diamond-cubic germanium (space group Fd-3m, No. 227), (V(Ge) + Sb(Ge)) complex, at the measured lattice, charge 0, spin 1/2, about Cs symmetry, nucleus: Ge with 4 Ge at 2.45 to 2.46 Å, 4.09 Å from the atom with the most spin, mean of 2 alike / PBEsol on HSE06 geometries (remark: another electronic state than HSE06's; the isotropic part lacks core polarization) / isotropic ⁷³Ge hyperfine constant -0.81 MHz / ⁷³Ge axial hyperfine parameter b (defined by A∥ = a + 2b) 0.05 MHz